r2SCAN run on tetragonal Ir₃La₂Si₄Ta in No. 115, niobium incorporated on the tantalum sublattice, 1 in 4 finished: density of states within about 0.4 eV of the Fermi level = 0.555 states/eV per atom
GAM run on V3Ir in Fm-3m finished: computed band gap = 0.00 eV; vs experimental value: V3Ir (A15, Pm-3n): band gap = 0 eV (a metal, no gap)
r2SCAN run on Sc5Si2Te2 in Cmce, (100) surface, 14.2 Å film finished: work function = 3.73 eV
HSE06 run on monoclinic BaMgSr₂ in No. 12, manganese incorporated on the magnesium sublattice, 1 in 8 finished: density of states within about 0.4 eV of the Fermi level = 0.914 states/eV per atom, spin polarisation near the Fermi level = -0.58 %, net spin moment of the cell = 4.612 μB, largest spin moment on one atom = 4.921 μB
PBEsol run on cubic CuRh₂Zr in No. 225, neutral vacancy on the zirconium sublattice, 32-atom cell finished: density of states within about 0.4 eV of the Fermi level = 0.783 states/eV per atom
r2SCAN run on cubic SbSr₄Te₃ in No. 221 finished: density of states within about 0.4 eV of the Fermi level = 0.535 states/eV per atom
r2SCAN run on cubic Cr₂Mo in No. 227, neutral molybdenum antisite on the chromium site, 24-atom cell, Mo-rich finished: formation energy = 0.84 eV
r2SCAN run on rhombohedral Se₃Ti₂(10-11) surface in No. 167, 7.8 Å film finished: electron affinity = 4.63 eV
MACE-MPA-0+D3(BJ) (machine-learned potential) run on monoclinic Bi₂O₂Sr₂Te₃ in No. 12 finished: volume = 27.5 Å³ per atom
PBEsol run on Ni5O8 in C2/m (remark: not the ground state; doubtful: the moment doesn't fit the electron count, so bands are partly filled on this k-mesh) finished: density of states within about 0.4 eV of the Fermi level = 0.517 states/eV per atom, spin polarisation near the Fermi level = -16.31 %, largest spin moment on one atom = 0.977 μB
TM run on tetragonal Ag₂MgSn in No. 123, neutral carbon interstitial defect, 32-atom cell, from the pure elements (remark: doubtful: it includes the strain energy of another functional's geometry) finished: formation energy = 3.36 eV
r2SCAN run on tetragonal Cu₄PdZn₅(110) surface in No. 123, 6.3 Å film finished: computed band gap = 0.00 eV